Computed values

TaNb2RuN4 (P3m1) by HSE06 → DOS within ~0.2 eV of E$_F$ 0.342 states/eV per atom